Q: What does r2SCAN give for the (001) surface of SrYPt2 (space group Pmmn)?
A: The workfunction is 2.03 eV.

Q: What does r2SCAN give for AlAs4GaIn2 (space group Pc, monoclinic)?
A: The ρ is 5.11 g/cc, the E_hull (compound itself excluded from the hull) is 13 meV/atom and the cohesive energy per atom is 3.29 eV per atom.

Task: estimate the optB86b-vdW result for GaSCl (space group P-3m1).
Answer: interlayer slip barrier per unit area 0.79 meV Å⁻² and interlayer sliding barrier (at the harder gap if there are two) 1.49 meV Å⁻²

Q: What does r2SCAN give for CuIr2KO6 (space group P-31m, trigonal)?
A: The formation enthalpy is -0.96 eV per atom.

Q: What does r2SCAN+U+rVV10 give for copper(II) oxide (space group P-1, triclinic)?
A: The bulk modulus is 132 GPa.

Task: estimate the r2SCAN result for GaN4NbSi2 (space group P-6m2, hexagonal).
Answer: average volume per atom 11.5 Å3/atom

Q: What does PBEsol give for CsTe4Y3 (space group R-3m, rhombohedral)?
A: The net magnetization is 0.00 μ_B/atom.

Task: estimate the r2SCAN result for a Ca3Ir2(10-10) slab (space group R-3, rhombohedral).
Answer: workfunction 2.98 eV

Q: What does r2SCAN+U+rVV10 give for Cs2Cu3O4 (space group R-3m, rhombohedral)?
A: The ρ is 5.43 g/cc and the E_hull (compound itself excluded from the hull) is 26 meV/atom.

Task: estimate the r2SCAN result for Al4Ba6Mg19 (space group I4/mmm, tetragonal).
Answer: formation enthalpy -0.11 eV per atom

Task: estimate the r2SCAN result for Ge2Hf7N8Ti2 (space group P-6m2, hexagonal).
Answer: average volume per atom 12.4 Å3/atom

Task: estimate the r2SCAN result for the (111) surface of Ti6GeSi (space group P-4).
Answer: surface energy σ 2.08 J/m2